r2SCAN+rVV10//rev-vdW-DF2 gives solid As4O6 (SMILES O1[As]2O[As]3O[As]1O[As](O2)O3) (molecular crystal, space group Fd-3m, 2 formula units per primitive cell) (remark: the same calculation in rev-vdW-DF2 missed its lab check on differences between like compounds; melting and decomposition are ignored) a log10 of the vapor pressure in Pa (25 °C) of -7.6, a log10 of the vapor pressure in Pa (175 °C) of -0.1, a log10 of the vapor pressure in Pa (225 °C) of 1.4, a log10 of the vapor pressure in Pa (275 °C) of 2.6 and a sublimation temperature at a vapor pressure of 1 Torr of 528 K.

ωB97M-V/SMD//B3LYP-D4 predicts that the intermediate in the aqueous cleavage of the Si-N bond of Si(OH)3-NHSiF3 (a cluster model of silicon nitride) by F⁻ (3 further explicit waters, etchant at 1 mol/L, associative path; at this point: adduct) has a Si-N Wiberg bond order (bond to the leaving group) of 0.67, an intrinsic atomic orbital charge on the central Si of 1.88 e, an intrinsic atomic orbital charge on the leaving N of -1.21 e and a Si-F Wiberg bond order (new bond) of 0.41.